- ring-C6 adsorbed on Mo(110), ring-C6: a ring of bare carbon atoms: optB88-vdW//rev-vdW-DF2 (remark: the same calculation in rev-vdW-DF2 missed its lab check) reaction energy of formation from gaseous CH₄ and gaseous H₂ 8.06 eV
- Ni(111) slab, initially bare, with H surface coverage of 9.6 atoms per square nanometre, reaction 1/2 H2(g) → H(surface), 0.62 nm² cell: r²SCAN+rVV10 (remark: this method missed its lab check; its electronic state is in doubt) average reaction energy from zero to this coverage -0.59 eV, mean ΔE_rxn from 6.4 nm⁻² up to this coverage -0.64 eV
- gaseous (cyclopentadienyl)indium (InCp), C atom (bonded to H, 2 C and In; one of 5 alike), isolated molecule: HSE06 ΔSCF on r²SCAN+rVV10 geometries (remark: its lab check passed, but lacked some of these elements) vacuum-referenced C 1s core-level binding energy calibrated against one experimental peak 289.88 eV, shift in C 1s core ionisation energy relative to carbon attached to 4 H in CH₄ gas -0.96 eV
- amorphous InGaZnO4 of low density (5.24 g/cm³), O atom (bonded to 1 In, 1 Ga and 1 Zn; 3.04 Å from the defect) at an O vacancy (charge +2; the missing O was bonded to 1 In, 1 Ga and 1 Zn; nearest metals In at 2.2 Å, Zn at 2.2 Å, Ga at 2.8 Å, Zn at 3.1 Å and In at 3.5 Å): HSE06 on r²SCAN geometries (remark: such values missed their lab check; a learned potential made the glass; includes a lasting rearrangement of the glass) ¹⁷O quadrupolar coupling constant C_Q 5.27 MHz
- O adatom on a freestanding InSe monolayer: r²SCAN+rVV10 (remark: the same atoms are lower as another defect; not checked against measurements) defect formation energy in the neutral charge state, with the chemical potential set by O₂ gas -0.02 eV
- single Mo atom adsorbed on a pseudomorphic Cu bilayer on Ir(111): DFT (PBEsol) (remark: not checked against measurements; the adatom is metastable, as it's lower once it enters or rearranges the surface; functionals disagree on its spin; the added element's arrangement is assumed) Ed (hopping, easiest direction) 0.369 eV
- gas-phase dissociative electron attachment e⁻ + WCl5(NCMe) → WCl4(NCMe) + Cl⁻, NCMe: acetonitrile: r²SCAN-D4//ωB97X-D3(BJ) (remark: not checked against measurements) thermodynamic threshold energy at 0 K -0.80 eV
- single adsorbed iridium atom on (110)-oriented copper strained 3% in biaxial tension: transition-state theory on RPBE with r²SCAN+rVV10's prefactor (remark: not checked against measurements; the adatom is metastable, as it's lower once it enters or rearranges the surface) single-path hopping rate in the second most favourable direction at 25 °C 6e-18 s⁻¹, single-path hopping rate in the second most favourable direction at 100 °C 5e-12 s⁻¹, single-path hopping rate in the second most favourable direction at 250 °C 2.9e-05 s⁻¹, single-path hopping rate in the second most favourable direction at 400 °C 0.16 s⁻¹
- monoclinic ZrO2 in P21/c, Ti on Zr's site, charge +2, spin 1, about C1 symmetry, nucleus: O with 3 Zr at 2.04 to 2.16 Å, 2.78 Å from the atom with the most spin: DD-PBE0 on HSE06 geometries (remark: a lower, rearranged state exists) isotropic ¹⁷O HFCC -2.42 MHz, A_dip(¹⁷O) (A∥ = A_iso + 2A_dip) -2.86 MHz, ¹⁷O nuclear quadrupole coupling e²Qq/h 0.77 MHz, spin-up minus spin-down electron count in the atom's Voronoi cell 0.032 electrons
- gaseous MoCl2(OEt), name: dichloro(ethoxo)molybdenum: ωB97M-V//ωB97X-D3(BJ) Mo 4d character of the excess-electron orbital in the relaxed anion 67 %, Cl 3p character of the excess-electron orbital in the relaxed anion 16 %, O 2p character of the excess-electron orbital in the relaxed anion 5 %, Mo 5s character of the excess-electron orbital in the relaxed anion 4 %, proportion of the additional electron's orbital in the relaxed negative ion not described by the free atoms' occupied shells 5 %, √⟨r²⟩ of the excess-electron orbital at the anion's equilibrium structure 1.6 Å
- gas-phase dissociative electron attachment e⁻ + guan → (CH3)2NCNCH(CH3)2⁻ + NiPr, parent molecule: the neutral radical of the N,N'-diisopropyl-2-dimethylamidoguanidinato ligand: ωB97M-V//ωB97X-D3(BJ) (remark: not checked against measurements) thermodynamic threshold energy at 0 K 2.30 eV
- amorphous Si3N4 with 4.3 NH2 and 4.3 NH per nm², Mo(CO)6 adsorbed on a full inhibitor layer of pivalic acid (bound by tBuCOOH + NH2* → C5H9O2* + NH3; 3.4 per nm²), 1.16 nm² cell, gas at 10 Pa: transition-state theory on r²SCAN+rVV10 (remark: not checked against measurements; one patch of a glass that a learned potential made; the slab has a lower form; with estimated vibrations) lg θeq for molecular adsorption at 250 °C, with no reactions considered -9.8
- the gas-phase reaction ReCp(CO)2(PF3) → ReCp(CO)2 + PF3: PBE0-D3(BJ) (remark: not checked against measurements) DH_298 (bond dissociation enthalpy) 290.9 kJ mol⁻¹, ΔrS(298 K, 1 bar) 170 J/(mol K)
- In-Zn-O in the amorphous phase (In:Zn at. ratio 2:1), In atom (bonded to 4 O and 1 H; to 5 O without the defect; 1.96 Å from the defect) at interstitial H (charge -1; as H on metal; nearest metals Zn at 1.7 Å, In at 2.0 Å, Zn at 2.7 Å, In at 2.8 Å and In at 3.2 Å): DFT (r2SCAN) (remark: not checked against measurements; a learned potential made the glass; usually not the lowest form at this charge; without the cell's charged background, about 0.2 eV higher per unit of positive charge; with the core hole its sign may differ) initial-state ΔBE(In 1s) vs. the In mean in the defect-free film 0.27 eV, In 1s binding energy shift in the initial-state approximation, relative to the same atom without the defect -0.03 eV
- amorphous InGaZnO_x (In/Ga/Zn molar ratio 2/1/2), In atom (with a share of the trapped electrons; neighbours O at 2.08, 2.12, 2.25 and 2.31 Å; nearest metal In at 2.93 Å; 2.76 Å from the defect) at interstitial H (charge -1; as a hydroxyl; nearest metals Zn at 2.4 Å, Ga at 2.5 Å, Ga at 2.6 Å, In at 2.8 Å and Ga at 2.8 Å): HSE06 ΔSCF on r²SCAN geometries (remark: not checked against measurements; a learned potential made the glass; the structure isn't a minimum in HSE06; it may ionize in a larger cell; metals trap two of the electrons, and in HSE06 such forms are almost never as stable as charge +1; includes a lasting rearrangement of the glass; without the cell's charged background, about 0.2 eV higher per unit of positive charge) In 3d chemical shift in binding energy, referenced to the average of all In sites in the defect-free film -0.45 eV
- adlayer of ZrCp on Si-terminated ZrSi2(021) (axes c < a < b), 1.53 nm² cell: r²SCAN+rVV10//rev-vdW-DF2 (remark: not checked against measurements; lies above a mixture of thinner and denser layers in rev-vdW-DF2) mean reaction energy per adsorbate for forming the adlayer from Zr(s), CH₄(g) and H₂(g), at 4.6 nm⁻² 4.43 eV
- the reaction TiCpCl3* + AlH(CH3)2* → TiCpCl2* + AlH(CH3)2Cl* on Al-terminated Al3Ti(110): RPBE//rev-vdW-DF2 barrier height from the separately adsorbed reactants 0.86 eV
- second transition state in the aqueous cleavage of the Si-O bond of Si(OSiH3)2F-OSiH3 (a cluster model of SiO2) by water (helped by F⁻), 3 further explicit waters, etchant at 1 mol/L, associative path; at this point: 2 H transfers: ωB97M-V/SMD//B3LYP-D4 Si–O(leaving group) Wiberg bond index 0.69, partial charge on the central Si from IAO population analysis 1.89 e, partial charge on the leaving oxygen from intrinsic atomic orbital analysis -1.02 e
- the transition state of the gas-phase abstraction IrCl3 + H → IrCl2 + HCl, quartet path: ωB97X-D3(BJ) abs(ν_imag) 735 cm⁻¹, internuclear distance R(Ir–H) of the additional bond between the two reactant fragments 1.63 Å, MBO of the extra Ir–H bond between the two reactants 0.63, Hirshfeld group charge Q of the atoms originating from the first reactant -0.08 e, integrated spin density on the atoms of reactant 1 3.01
- MgO, substitutional Pt impurity at the Mg site: r²SCAN with HSE06 band edges (remark: spin-orbit coupling matters here, and is left out; less sure for a partly filled d or f shell; the host's gap may be too narrow) (2+/+) charge transition level above the VBM 2.73 eV, (2+/+) charge transition level below the CBM 3.81 eV, (+/0) charge transition level above the VBM 3.34 eV, (+/0) charge transition level below the CBM 3.20 eV, (0/-) charge transition level above the VBM 4.99 eV, (0/-) charge transition level below the CBM 1.55 eV
- alpha-quartz SiO₂, Pt in an interstitial position, charge -1, spin 1/2, about C1 symmetry, nucleus: O with 2 Si at 1.60 to 1.63 Å, 3.17 Å from the atom with the most spin: hybrid DFT (HSE06) (remark: this charge is never the stable one) p contribution to the site's PAW-sphere spin magnetisation 0.009 electrons
- 4H-SiC in P63mc, Ti on Si's site next to interstitial H, 4H polytype, charge -1, Cs symmetry, local vibrational mode: the 2nd highest of 3: HSE06 at r²SCAN's lattice vibrational frequency in the harmonic approximation 1314 cm⁻¹
- the reaction HI* + O* → OH* + I* on Co(0001): RPBE//rev-vdW-DF2 (remark: not checked against measurements) energy change of the surface reaction, each species adsorbed on its own -1.75 eV
- pair of neutral Ge and As atoms in vacuum, lowest electronic state found, spin-unrestricted: scalar-relativistic r²SCAN ⟨S²⟩(R = 2 Å) 0.76
- CuTiGe in #62, r2SCAN structure, axes b < a < c: PBEsol + Boltzmann transport with a constant mean free path (remark: not checked against measurements) orbital magnetoresistance with the field perpendicular to the current (three-axis average, field × mean free path = 100 T nm) 1.8 %, orbital magnetoresistance with the field perpendicular to the current (three-axis average, field × mean free path = 1000 T nm) 46 %, orbital contribution to the longitudinal magnetoresistance at Bλ = 100 T nm, averaged over x, y and z 1.1 %, orbital contribution to the longitudinal magnetoresistance at Bλ = 1000 T nm, averaged over x, y and z 26 %
- gas-phase reaction SiMe3(NHEt) → SiMe3 + NHEt: a collision-limit estimate on PBE0-D3(BJ) (remark: not checked against measurements) upper bound on log10(k∞/s⁻¹) at 200 °C -25.3, upper bound on log10(k∞/s⁻¹) at 300 °C -17.5, upper bound on log10(k∞/s⁻¹) at 400 °C -12.1
- reaction CH₃CH* + O* → CH₃C* + OH* on the Rh(111) surface: harmonic transition-state theory on optB88-vdW//rev-vdW-DF2 (remark: the same calculation in rev-vdW-DF2 missed its lab check on barriers; only an estimate, as no saddle converged) lg(kf/s⁻¹) at 200 °C, site-normalised, unit coverages 5.6, lg(kf/s⁻¹) at 300 °C, site-normalised, unit coverages 7.0, lg(kf/s⁻¹) at 400 °C, site-normalised, unit coverages 8.0, log10(k_rev/s⁻¹) at 300 °C, per site at unit coverages 2.5
- initially bare RuAl(110), after adsorbing 1.0 Cl per nm², reaction Cl(g) → Cl(surface), 1.00 nm² cell: RPBE//r²SCAN+rVV10 (remark: r2SCAN+rVV10 missed its lab check; r2SCAN+rVV10's magnetism here may be an artefact) average reaction energy from zero to this coverage -3.11 eV
- a CuInP2S6-type monolayer of CuInP2S6, at -1% biaxial strain, in a form with no polar shift, on the polar form's lattice: DFT (r2SCAN) (remark: not checked against measurements) E_rel (reference: polar phase) 274.38 meV per 10-atom cell
- a Si dangling bond (backed by one Ge, one O and one Si) near the interface of SiO2 on Si0.5Ge0.5(001) strained to Si, 0.7 Å into the Si0.5Ge0.5 from interface 2, total charge +1, reaction: among the atoms of Si-H + H on an anion, a step that breaks O-H and forms H-H: hybrid DFT (HSE06) (remark: one path at one site in one model; the H2 is bound to the site; this method missed its lab check) ΔE_rxn 0.15 eV
- the aqueous cleavage of the Si-O bond of Si(OH)3-OAs(OH)2 (a cluster model of arsenic-doped oxide) by water (helped by H3PO4), 3 further explicit waters, etchant at 1 mol/L, an alternative to the lowest path found, associative path: PBE0-D3(BJ)/SMD//B3LYP-D4 (remark: this method missed its lab check) Δ‡G at 25 °C (greatest increase from the reactants or any preceding local minimum) 76.4 kJ mol⁻¹
- gaseous Ti(C5Me5)(OMe), name: methoxo(pentamethylcyclopentadienyl)titanium: B2GP-PLYP-D3(BJ)//ωB97X-D3(BJ) (remark: not checked against measurements; an electronic state is unsure) electron affinity (vertical) -0.12 eV